crystal	symmetry	system	functional	result
LiScS2	#166	-2% biaxial strain in the (0001) plane	PBE	energy difference ΔE with respect to the unstrained lattice 7.114 meV/atom; average of the two in-plane principal stresses (tension taken as positive) -3.254 GPa
GeSi5N8	Pm	+2% biaxial strain in the (001) plane, other dimensions held	MACE-MPA-0+D3(BJ) (machine-learned potential)	energy difference ΔE with respect to the unstrained lattice 14.18 meV/atom; average of the two in-plane principal stresses (tension taken as positive) 10.09 GPa
hexagonal WSi2	P6222	-1.2% biaxial strain in the (0001) plane	PBE	energy difference ΔE with respect to the unstrained lattice 5.444 meV/atom; average of the two in-plane principal stresses (tension taken as positive) -5.156 GPa
TiCoAgAl	P4mm	-1.2% biaxial strain in the (001) plane	MACE-MPA-0 (machine-learned potential)	energy difference ΔE with respect to the unstrained lattice 2.000 meV/atom; average of the two in-plane principal stresses (tension taken as positive) -1.846 GPa
hcp aluminum	#194	-0.8% biaxial strain in the (0001) plane	MEAM (force field)	energy difference ΔE with respect to the unstrained lattice 1.028 meV/atom; average of the two in-plane principal stresses (tension taken as positive) -1.259 GPa
ScTaCl8	#3	+1% biaxial strain in the (001) plane	optB88-vdW	energy difference ΔE with respect to the unstrained lattice 0.712 meV/atom; average of the two in-plane principal stresses (tension taken as positive) 0.411 GPa
ordered HgS0.5Se0.5	#8	+2.4% biaxial strain in the (001) plane	PBEsol	energy difference ΔE with respect to the unstrained lattice 5.369 meV/atom; average of the two in-plane principal stresses (tension taken as positive) 1.392 GPa
Zn2SSe	R3m	+1.6% uniaxial strain along [0001], other dimensions held	Stillinger-Weber (force field)	energy difference ΔE with respect to the unstrained lattice 2.529 meV/atom; stress along the uniaxial loading direction (positive for tension) 2.349 GPa
Sn2GeSiO8	P2/m	-1% biaxial strain in the (001) plane	PBEsol	energy difference ΔE with respect to the unstrained lattice 2.242 meV/atom; average of the two in-plane principal stresses (tension taken as positive) -3.114 GPa
InSb (indium antimonide)	-	+1.2% uniaxial strain along [111]	rev-vdW-DF2	energy difference ΔE with respect to the unstrained lattice 0.923 meV/atom; stress along the uniaxial loading direction (positive for tension) 0.694 GPa
Mn2FeNi3	#47	+6.75% shear strain between [010] and [100]	PET-OMat-S (machine-learned potential)	energy difference ΔE with respect to the unstrained lattice 17.18 meV/atom; τ 6.905 GPa
GeSc2Te4	-	2D sheet, -1.2% biaxial strain in its plane	rev-vdW-DF2	energy difference ΔE with respect to the unstrained lattice 2.758 meV/atom; average in-plane stress (tensile positive) -1.482 N/m
Ge3Si3N8	Pm	-1.5% biaxial strain in the (100) plane, other dimensions held	SevenNet-l3i5 (machine-learned potential)	energy difference ΔE with respect to the unstrained lattice 7.611 meV/atom; average of the two in-plane principal stresses (tension taken as positive) -7.176 GPa
ordered Cd0.5Hg0.5Te	#156	+0.5% uniaxial strain along [11-20]	PBE	energy difference ΔE with respect to the unstrained lattice 0.085 meV/atom; stress along the uniaxial loading direction (positive for tension) 0.155 GPa
Mg3Cu5	C222	-2% uniaxial strain along [001]	PET-MAD-S 1.6 (machine-learned potential)	energy difference ΔE with respect to the unstrained lattice 2.140 meV/atom; stress along the uniaxial loading direction (positive for tension) -2.543 GPa
ordered Sc0.75Al0.25N	#65	+1% uniaxial strain along [001]	PBEsol	energy difference ΔE with respect to the unstrained lattice 1.284 meV/atom; stress along the uniaxial loading direction (positive for tension) 3.901 GPa
Zn3SSe2	#119	-3% uniaxial strain along [001]	MACE-MPA-0 (machine-learned potential)	energy difference ΔE with respect to the unstrained lattice 2.744 meV/atom; stress along the uniaxial loading direction (positive for tension) -1.249 GPa
ReRu	#156	-3% biaxial strain in the (0001) plane	PET-OMat-S (machine-learned potential)	energy difference ΔE with respect to the unstrained lattice 56.40 meV/atom; average of the two in-plane principal stresses (tension taken as positive) -23.77 GPa
NiAg11Sn3Sb	#6	-3% biaxial strain in the (100) plane, other dimensions held	MACE-MPA-0 (machine-learned potential)	energy difference ΔE with respect to the unstrained lattice 18.46 meV/atom; average of the two in-plane principal stresses (tension taken as positive) -5.767 GPa
ScGaAl2N4	P3m1	+1.5% biaxial strain in the (0001) plane, other dimensions held	PBEsol	energy difference ΔE with respect to the unstrained lattice 6.505 meV/atom; average of the two in-plane principal stresses (tension taken as positive) 6.030 GPa
Si2N2O (disilicon dinitride oxide)	#36	+0.5% uniaxial strain along [001]	PBE	energy difference ΔE with respect to the unstrained lattice 0.252 meV/atom; stress along the uniaxial loading direction (positive for tension) 1.520 GPa
24R-SiC	R3m	+2.4% shear strain between [0001] and [1-100]	SevenNet-0+D3(BJ) (machine-learned potential)	energy difference ΔE with respect to the unstrained lattice 1.970 meV/atom; τ 2.561 GPa
SnSb2Te4	#166	-1.6% biaxial strain in the (0001) plane	rev-vdW-DF2	energy difference ΔE with respect to the unstrained lattice 3.583 meV/atom; average of the two in-plane principal stresses (tension taken as positive) -1.109 GPa
2H-WSe2	P63/mmc	+2% biaxial strain in the (0001) plane	GFN1-xTB (tight binding)	energy difference ΔE with respect to the unstrained lattice 9.195 meV/atom; average of the two in-plane principal stresses (tension taken as positive) 3.765 GPa